[DFT-PBEsol] Bi2NaO6Ta (R3, No. 146), -3% isotropic strain within the (10-10) plane: energy relative to the unstrained structure = 7.270 meV per atom, mean in-plane stress (negative in compression) = -2.828 GPa